stannite Cu2HgSiTe4 (I-42m) (+3% biaxial strain in the (110) plane, other dimensions held) was studied in GGA-PBEsol, where its ΔE vs. the undeformed cell equals 18.27 meV atom⁻¹ and its mean in-plane stress σ<sub>∥</sub> (positive = tensile) equals 3.351 GPa. CO2 (P42/mnm) (at 6 GPa) was studied in HSE06+D3, where its calculated energy gap equals 8.55 eV. Within LAK, chalcopyrite CuBSe<sub>2</sub> (remark: doubtful: it includes the strain energy of another functional's geometry) is found to have a ΔE<sub>f</sub> of -0.17 eV/atom. NiGa<sub>2</sub>Se<sub>4</sub> (No. 82) was studied in r2SCAN meta-GGA, where its average DOS within approximately ±0.2 eV of the Fermi level equals 0.527 states/eV per atom, its electron spin polarization in an energy window around E<sub>F</sub> equals -92.59 % and its highest spin magnetic moment among all atomic sites equals 1.188 μ_B. Within GGA-PBEsol, ScFeO<sub>3</sub> (No. 167) is found to have a magnetization M of 0.20 μ_B/atom. BaNi3Zn2 (P6/mmm) was studied in GGA-PBEsol, where its ΔE<sub>f</sub> equals -0.14 eV/atom. Within PET-OMat-S (machine-learned potential), TiIrHgAl (F-43m) is found to have an elastic stiffness c11 of 153.3 GPa, an elastic stiffness c12 of 156.5 GPa and an elastic stiffness c44 of 44.93 GPa. Ba<sub>2</sub>CuPdSn<sub>6</sub> (No. 38) was studied in SOGGA11, where its ΔE<sub>f</sub> equals -0.69 eV/atom. CrCo<sub>2</sub>Ni<sub>2</sub> (No. 12) was studied in mBEEF, where its magnetization M equals 1.44 μ_B/atom. ZrZn<sub>5</sub>Ga (No. 123) was studied in SevenNet-0 (machine-learned potential) (remark: doubtful: it relaxed to a cell whose proportions differ from the given one's by over 8%; without LO-TO splitting), where its top zone-centre optical mode equals 196 cm⁻¹. Within SG4, hcp palladium is found to have a lowest zone-center optical phonon frequency (negative if imaginary) of 73.21 cm⁻¹. Within HSE06 hybrid DFT, Au<sub>2</sub>Ag<sub>2</sub>SnSb (No. 107) is found to have a bulk modulus K of 87 GPa. Within r2SCAN meta-GGA, SrLa2Cu (P4mm) (on the lattice of SrLa2Ag) is found to have an average DOS within approximately ±0.2 eV of the Fermi level of 1.207 states/eV per atom, a Fermi velocity averaged over the Fermi surface of 2.525 10⁵ m/s, an unscreened plasma energy averaged over polarisation directions of 2.945 eV, a Drude plasma frequency for light polarized in the basal plane of 3.189 eV, an intraband plasma energy for polarisation parallel to the c axis of 2.384 eV and an orientationally averaged ρλ figure of merit of 19.78 10⁻¹⁶ Ω m². Sr<sub>2</sub>Co<sub>3</sub>O<sub>5</sub> (No. 71) was studied in r2SCAN meta-GGA (remark: doubtful: the cell isn't fully relaxed), where its ΔE<sub>f</sub> equals -1.82 eV/atom. Within DFT-LDA, yttrium disilicide (YSi<sub>2</sub>) (No. 12) is found to have an average DOS within approximately ±0.2 eV of the Fermi level of 0.387 states/eV per atom. ordered In<sub>0.2</sub>Al<sub>0.8</sub>Sb (No. 8) was studied in GGA-PBEsol, where its bulk modulus K equals 51 GPa.